{"formula": "the reaction NH* + O* → OH* + N* on Ru(0001)", "xc": "rev-vdW-DF2", "remark": "not checked against measurements", "energy change of the surface reaction, each species adsorbed on its own [eV]": 0.55}